At the r2SCAN+U level, FeGeO3(OH) [Pm] shows a shear modulus of elasticity of 115 GPa and a Young's modulus (Y) of 284 GPa. According to r2SCAN, CaCo2MnO6 (calcium cobalt manganese oxide) [Cm] has a shear modulus of elasticity of 61 GPa and a Young's modulus (Y) of 158 GPa. According to r2SCAN+rVV10, Ti3Ru2RhSiP2 [Amm2] has a shear modulus of elasticity of 110 GPa and a Young's modulus (Y) of 285 GPa. At the r2SCAN level, Be2GeN2 [Cmc21] shows a shear modulus of elasticity of 70 GPa and a Young's modulus (Y) of 181 GPa. According to r2SCAN, YAlH6 (yttrium aluminum hydride) [R-3m] has a shear modulus of elasticity of 56 GPa and a Young's modulus (Y) of 135 GPa. In the lab, Ti0.25Nb0.75 (alloy, Im-3m) shows a Young's modulus of 104 GPa (298 K, dynamic impact). According to r2SCAN, TiNb3 intermetallic [R-3m] has a shear modulus of elasticity of 35 GPa and a Young's modulus (Y) of 99 GPa. According to r2SCAN, MgAl2SiAs4 [Pmc21] has a shear modulus of elasticity of 38 GPa and a Young's modulus (Y) of 97 GPa. At the r2SCAN+U level, Rb3NiO2(O2) [C2/m] shows a shear modulus of elasticity of 13 GPa and a Young's modulus (Y) of 35 GPa. According to r2SCAN, Li3MgNiO2F3 [I4mm] has a shear modulus of elasticity of 80 GPa and a Young's modulus (Y) of 194 GPa. According to r2SCAN+U, NiNb2O6 [Pbcn] has a shear modulus of elasticity of 76 GPa and a Young's modulus (Y) of 199 GPa. According to r2SCAN+rVV10, Cu2SiSe3 [Imm2] has a shear modulus of elasticity of 30 GPa and a Young's modulus (Y) of 80 GPa. At the r2SCAN level, BaAu2SiSe4 [I222] shows a shear modulus of elasticity of 10.5 GPa and a Young's modulus (Y) of 28.1 GPa. According to r2SCAN+rVV10, SrBi2Se4 (strontium bismuth selenide) [R-3m] has a shear modulus of elasticity of 22 GPa and a Young's modulus (Y) of 54 GPa. At the r2SCAN+rVV10 level, TiNiSb [F-43m] shows a shear modulus of elasticity of 68 GPa and a Young's modulus (Y) of 176 GPa. According to PBEsol, Zr3Nb2MoO (zirconium niobium molybdenum oxide) [Fd-3m] has a shear modulus of elasticity of 65 GPa and a Young's modulus (Y) of 172 GPa. At the r2SCAN level, Ca7Si16O39 [R3] shows a shear modulus of elasticity of 34 GPa and a Young's modulus (Y) of 87 GPa.